First-principles data

WNi2 [Immm] by OFR2 -> formation energy -0.08 eV/atom
SrPtSe6 [P-1] by DFT-r2SCAN -> formation energy -0.60 eV/atom